Computed values

When Y5Ge2O12 (space group C2/m, #12) is calculated with DFT (r2SCAN), the mean on site force constant (Y) is 194 N/m, the mean on site force constant (Ge) is 317 N/m and the mean on site force constant (O) is 185 N/m.
When MgTa2O6 (space group P42/mnm) is calculated with DFT (r2SCAN), the mean linear thermal expansion at 300 K is 6.9 ppm/K, the mean linear thermal expansion from 300 to 1000 K is 8.2 ppm/K, the fully quasi harmonic thermal expansion at 300 K is 7.4 ppm/K, the mean Gruneisen parameter at 300 K is 1.45, the thermal pressure at 300 K is 3.9 MPa/K and the zero point swelling is 0.65 % of volume.